- calcium carbonate-IIIb (P1̄), neutral point defect Vac_O (site 4 of 6), 40-atom simulation cell, with respect to the elemental phases: r2SCAN defect formation energy 4.93 eV
- Cd8S3Se3Te2 (Pm), neutral Se vacancy (site 1 of 2), 32-atom cell, from the pure elements: r2SCAN+rVV10 (remark: doubtful: it includes the strain energy of another functional's geometry) defect formation energy 3.17 eV
- ZnY₈P₃Te₄ (R3̄m), neutral point defect Vac_Te (site 1 of 2), 32-atom simulation cell, with respect to the elemental phases: PBEsol defect formation energy 4.12 eV
- LuPtSn (P31m), neutral Lu vacancy, 27-atom cell, from the pure elements: PET-OMat-S (machine-learned potential) defect formation energy 3.08 eV
- SnAu₂Y₂ (P4₂/mnm), neutral point defect Auᵢ, 40-atom simulation cell, with respect to the elemental phases: PET-OMAD-S (machine-learned potential) defect formation energy 0.33 eV
- Bi₄Ga₄CdS (Cm), neutral point defect Vac_Bi (site 4 of 4), 30-atom simulation cell, with respect to the elemental phases: LDA (remark: doubtful: it includes the strain energy of another functional's geometry) defect formation energy 2.31 eV
- VMnSe₃ (Pm), neutral point defect Va_Se (next to 3 Mn and 1 V), 30-atom simulation cell, with respect to the elemental phases: PET-OMat-S (machine-learned potential) (remark: doubtful: it includes the strain energy of another functional's geometry) defect formation energy 1.90 eV
- GeSi₅ (P2/c), neutral point defect Ge_Si (site 1 of 3), 48-site supercell, μ_Ge at the Ge-rich limit: HSE06 (remark: doubtful: it includes the strain energy of another functional's geometry) defect formation energy 0.04 eV
- Al₈Ni (I4/mmm), neutral point defect Vac_Al (next to 10 Al and 2 Ni), 27-site supercell, μ_Ni at the Ni-rich limit: PBEsol (remark: doubtful) defect formation energy 0.57 eV
- KBPO₄F (Cc), neutral point defect Vac_P, 48-atom simulation cell, with respect to the elemental phases: HSE06 defect formation energy 12.21 eV
- Pt₃SnS₂Se₆, neutral point defect Vac_Se (site 6 of 6) in a sheet, 36-atom simulation cell, with respect to the elemental phases: r2SCAN defect formation energy 2.19 eV
- Cu₂Ag₇ (C2/m), neutral point defect Vac_Ag (site 2 of 4), 36-site supercell, μ_Cu at the Cu-rich limit: HSE06 (remark: doubtful: it includes the strain energy of another functional's geometry) defect formation energy 0.83 eV
- Bi₃Ca₅O₁₂ (P6̄2m), neutral point defect Vac_Ca (9-fold site), 40-atom simulation cell, with respect to the elemental phases: PBEsol defect formation energy 6.14 eV
- Al₂GaIn₄As₇ (Cm), neutral point defect Vac_As (site 2 of 7), 42-atom simulation cell, with respect to the elemental phases: HSE06 (remark: doubtful: it includes the strain energy of another functional's geometry) defect formation energy 3.37 eV
- InAu₃Sc₄ (R3̄m), neutral point defect Sc_Au (8-fold site), 32-atom simulation cell, with respect to the elemental phases: PBEsol defect formation energy 2.39 eV
- Nb₂Sr₃O₇ (I4/mmm), neutral point defect Nbᵢ, 24-atom simulation cell, with respect to the elemental phases: BEEF-vdW (remark: doubtful: it includes the strain energy of another functional's geometry) defect formation energy 10.00 eV
- W3Ge (Pm-3n), neutral Ge vacancy, 32-atom cell, W-rich: PET-OMat-S (machine-learned potential) defect formation energy 3.01 eV
- GaAu₂CaGe (P4/nmm), neutral point defect Vac_Ge, 30-atom simulation cell, with respect to the elemental phases: r2SCAN defect formation energy 1.04 eV
- ZnIrLa (Pnma), neutral point defect Vac_Zn, 24-atom simulation cell, with respect to the elemental phases: rev-vdW-DF2 (remark: doubtful: it includes the strain energy of another functional's geometry) defect formation energy 1.57 eV
- Ag3Al4 (R3), neutral Ag-on-Al antisite (site 1 of 2), 28-atom cell, Al-rich: PBEsol defect formation energy -0.02 eV
- Cd₅MgSTe₅ (P3m1), neutral point defect Vac_Cd (site 2 of 5), 36-atom simulation cell, with respect to the elemental phases: HSE06 (remark: doubtful: it includes the strain energy of another functional's geometry) defect formation energy 3.34 eV
- Ga₂In₂PAs₃ (Fmm2), neutral point defect Vac_In, 32-atom simulation cell, with respect to the elemental phases: HSE06 (remark: doubtful: it includes the strain energy of another functional's geometry) defect formation energy 4.24 eV
- TaMoSSe3 (P3m1), neutral Ta vacancy (next to 3 S and 3 Se), 48-atom cell, from the pure elements: HSE06+D3(BJ) (remark: doubtful: it includes the strain energy of another functional's geometry) defect formation energy 4.72 eV
- Zr₃Hf₂C₂N₃ (Cm), neutral point defect Vac_C (next to 6 Zr), 30-atom simulation cell, with respect to the elemental phases: r2SCAN defect formation energy 1.96 eV